| formula | space group | functional | result |
|---|---|---|---|
| Mg5CdTeS2Se3 | Pmm2 | PET-OMat-S (machine-learned potential) | B0 61 GPa |
| ScBr2I | C2/m | r2SCAN+D3(BJ) | ΔHf -2.03 eV atom⁻¹ |